Computed values

Q: What does r2SCAN give for Cu1 Na1 S1 (Cmcm)?
A: The V/N is 17.6 Å^3/atom.

Task: estimate the HSE06 result for Cu8 Ru1 (I4/mmm).
Answer: V/N 12.2 Å^3/atom